DFT results

Q: What does DFT (r2SCAN) give for the (210) face of Mg₁₅NiS₁₆ (Im-3m, #229)?
A: The surface energy γ is 0.78 J m⁻².

Q: What does r2SCAN+rVV10 give for the (211) face of Cs₃TeF (Pm-3m, #221)?
A: The surface energy γ is 0.34 J m⁻².